Formula  Symmetry  Theory  Density of states within about 0.4 eV of the Fermi level [states/eV per atom]  Spin polarisation near the Fermi level [%]  Largest spin moment on one atom [μB]
Fe₃Cu  Pm3̄m  r2SCAN  0.771  -63.34  2.718
PdNi  R3̄m  r2SCAN  1.125  -64.94  0.906